[rVV10] S₃SeVW (No. 156): ΔEf = -0.8 eV/atom
[MACE-MPA-0 (machine-learned potential)] Ge₃Pb₄Sn (No. 156): arithmetic mean of the Voigt and Reuss shear moduli = 6.20 GPa, E_Hill = 17.49 GPa, second-order elastic constant C11 = 39.43 GPa, second-order elastic constant C12 = 26.95 GPa, second-order elastic constant C13 = 28.89 GPa, second-order elastic constant C33 = 52.47 GPa
[DFT-LDA] AuHf₄Ir (No. 123): density of states within about 0.2 eV of the Fermi energy = 0.499 states/eV per atom
[HSE06 hybrid DFT] BaLu₂S₄ (No. 227): computed Eg^dir = 3.750 eV
[GGA-PBEsol] SiZn₄ (No. 87), using the Al₄Si cell parameters: average nearest-neighbor distance ⟨dNN⟩ = 2.786 Å, ⟨dNN⟩ (Zn site, 12-fold coordination) = 2.807 Å
[SG4] Cu₂MoRh (No. 123): ΔEf = 0.3 eV/atom
[r2SCAN meta-GGA] Mg₄PbSe₃Te₂ (No. 8): arithmetic mean of the Voigt and Reuss shear moduli = 9.79 GPa, E_Hill = 26.95 GPa, ν_VRH = 0.377, polycrystalline longitudinal sound velocity = 3.412 km/s, S-wave velocity of the polycrystalline material = 1.517 km/s
[GGA-PBEsol] Hf2MoAu (Fm-3m): ΔEf = -0.3 eV/atom
[HSEsol+SOC] Zr3PdPtNiAl3 (P-6): computed energy band gap = 0.0 eV
[WC] InMg₃Ni₂Rh₂ (No. 69) (remark: doubtful: it includes the strain energy of another functional's geometry): ΔE_mix vs. P4/mmm RhNiMg₂ and P4/mmm RhNiIn₂ = -65.99 meV per atom
[SevenNet-0 (machine-learned potential)] AlAsGa₃Sb₃ (No. 25), under biaxial strain of +2.4% in the (100) plane, other dimensions fixed: lowest Γ-point phonon frequency excluding acoustic modes (imaginary reported as negative) = 52.22 cm^-1
[r2SCAN meta-GGA] HfPdTe4 (P-3m1): density = 7.388 g/cm³, average nearest-neighbor distance ⟨dNN⟩ = 2.793 Å, a = 4.013 Å, length of lattice vector c = 12.82 Å, ⟨dNN⟩ (Hf site, 6-fold coordination) = 2.894 Å